{"compound": "Y2NiZnSi2", "space_group": "Pmm2", "method": "r2SCAN", "states at the Fermi level [per eV per atom]": 0.52}